DFT results

HSE06 on r2SCAN geometries run on amorphous InGaZnO4, O atom (bonded to 2 Ga and 1 Zn; to 1 In and 2 Ga without the defect; 2.56 Å from the defect) at an O vacancy holding two H (charge 0; as two H on metals; the missing O was bonded to 2 In and 1 Ga; nearest metals In at 2.0 Å, Ga at 2.0 Å, In at 2.9 Å, Ga at 3.6 Å and Ga at 3.9 Å) (remark: such values missed their lab check; a learned potential made the glass; includes a lasting rearrangement of the glass) finished: ¹⁷O quadrupolar coupling constant C_Q = 5.67 MHz